Compound	Symmetry	System	Method	Remark	Charge-state transition level (0/+) under the CBM [eV]	measured
4H-silicon carbide	-	nitrogen on the carbon site, Wyckoff position 2b at (1/3, 2/3, 0.44)	HSE06	further charges may be stable	0.05	SiC (4H, P63mc): defect level below the conduction band 55 meV (for N, donor)
rhombohedral ZnInGaO<sub>4</sub> (indium gallium zinc oxide)	No. 160	germanium on the indium site	r2SCAN with HSE06 band edges	-	0.03	-